Calculated properties

Crystal  System  Functional  Minimum non-bonding separation of adsorbate H from surface C [Å]  Largest N-H bond length change upon adsorption [Å]  Largest Δd(N-N) on adsorption [Å]
N2H4 adsorbed on freestanding graphene  associative (non-dissociative) adsorption at 0.77 nm⁻²  r²SCAN+rVV10  2.73  0.002  0.000